formula & system & theory & calculated Eg^dir [eV] \\
\hline
Sb2PCl2I & sheet & rev-vdW-DF2 & 1.122 \\